According to r2SCAN+rVV10, P63/mmc Ti2AlC(0001) on Pnma CaZrO3(100) (remark: this method failed a lab check: work of separation) has a work of separation of 2.58 J m-2.